First-principles data

1. La$_{2}$MnIr$_{3}$Si$_{4}$ in #115, neutral vacant Ir site (4-fold site), vs. pure elements, 30 atoms/cell: PET-OMat-S (machine-learned potential) energy of formation 2.89 eV
2. TaMoN2 in P-6m2: r2SCAN a-axis lattice constant 2.880 Å, cell parameter along the c axis 11.54 Å, crystallographic density D$_{x}$ 12.22 g/cm³, average distance from each atom to its closest neighbor 2.192 Å, minimum interatomic distance 2.175 Å
3. HgZn$_{3}$STe$_{3}$ (010) in #38, 17.0-Å-thick slab: PBEsol CBM depth below vacuum 4.89 eV
4. Cd6S5Se in C222: PBEsol formation energy from the elements -0.63 eV per atom